DFT results

Task: estimate the RPBE//rev-vdW-DF2 result for the reaction Ir(MeCp)(cod)* → Ir(cyclo[CCH2CH2CHCHCH2CH2CH])(MeCp)* + H* on Ir(111) precovered with 5.6 NH per nm² (1.61 nm² cell, cod: 1,5-cyclooctadiene) (remark: the layer has a lower arrangement that the search missed; the search may have missed a lower arrangement of the layer; the reactant is unbound in this method, so this means little).
Answer: activation barrier from the adsorbed reactant 1.77 eV

Task: estimate the optB88-vdW//rev-vdW-DF2 result for CH₃NC(CH₃)NCH₂O* → CH₃NC(CH₃)NCHO* + H* on Cu(111) (remark: the same calculation in rev-vdW-DF2 missed its lab check).
Answer: activation barrier from the adsorbed reactant 0.84 eV

Q: What does rev-vdW-DF2 give for AlHF₂* → AlF₂* + H* on W(110) (remark: this method missed its lab check)?
A: The activation barrier from the adsorbed reactant is 0.02 eV and the energy of the transition state relative to the gas-phase reactant is -2.46 eV.

Task: estimate the r2SCAN+rVV10//rev-vdW-DF2 result for the reaction cyclo[CH2CH2CHCHCH]* → CpH* + H* on Si-terminated CoSi2(111) (remark: the same calculation in rev-vdW-DF2 missed its lab check).
Answer: activation barrier from the adsorbed reactant 0.83 eV

Q: What does optB88-vdW//rev-vdW-DF2 give for the reaction cyclo[CH2CHCHCHCHCH]* → C6H6* + H* on Si-terminated Mo3Si(110) (remark: the same calculation in rev-vdW-DF2 missed its lab check)?
A: The activation barrier from the adsorbed reactant is 0.99 eV.

Task: estimate the rev-vdW-DF2 result for the reaction CH3CHCH2* → CH3CHCH* + H* on Si-terminated hexagonal MoSi2(10-11) (remark: this method missed its lab check).
Answer: activation barrier from the adsorbed reactant 0.73 eV and energy of the transition state relative to the gas-phase reactant -0.67 eV

Task: estimate the optB88-vdW//rev-vdW-DF2 result for Al(CH₃)₂ClF(a) → Al(CH₃)₂Cl(a) + F(a) on the Al-terminated (110) face of Al₃Ta (remark: the same calculation in rev-vdW-DF2 missed its lab check; the barrier may be too low, as DFT didn't follow the whole path).
Answer: activation barrier from the adsorbed reactant 1.08 eV

Task: estimate the optB88-vdW//rev-vdW-DF2 result for the reaction ScCpCl* → Sc(Cp)* + Cl* on Al/Sc-terminated Al3Sc(111) (remark: the same calculation in rev-vdW-DF2 missed its lab check; the saddle has no imaginary mode on a rigid slab).
Answer: activation barrier from the adsorbed reactant 0.77 eV

Task: estimate the RPBE//rev-vdW-DF2 result for POF₃* → PF₂O* + F* on Mo(110) (remark: the top lies below the separated reactants or products).
Answer: activation barrier from the adsorbed reactant -0.01 eV and energy of the transition state relative to the gas-phase reactant -0.72 eV

Task: estimate the r2SCAN+rVV10//rev-vdW-DF2 result for the reaction Al(C2H5)* → Al* + C2H5* on Al-terminated θ-CuAl2(001) (remark: the same calculation in rev-vdW-DF2 missed its lab check).
Answer: activation barrier from the adsorbed reactant 0.43 eV

Q: What does optB88-vdW//rev-vdW-DF2 give for scission of surface-bound CH₃NH into surface-bound CH₃ and NH on Co(0001) (remark: the same calculation in rev-vdW-DF2 missed its lab check)?
A: The activation barrier from the adsorbed reactant is 1.18 eV.

Q: What does optB88-vdW//rev-vdW-DF2 give for dissociation of adsorbed SiH₂Cl₂ into SiH₂Cl* and Cl* on Si-terminated C54 TiSi₂(111) (remark: the same calculation in rev-vdW-DF2 missed its lab check; only an estimate, as no saddle converged)?
A: The activation barrier from the adsorbed reactant is 0.17 eV and the energy of the transition state relative to the gas-phase reactant is -0.25 eV.